Computed values

Crystal & Space group & Theory & Remark & Result \\
\hline
Al$_{4}$NPAs$_{2}$ & Pm, #6 & MACE-MPA-0 (machine-learned potential) & - & volume 18.9 Å3/atom \\
cesium nitrite & Imm2, #44 & MACE-MPA-0 (machine-learned potential) & doubtful: it relaxed to a cell whose proportions differ from the given one's by over 8%; without LO-TO splitting & highest Γ-point phonon frequency 1281 cm⁻¹ \\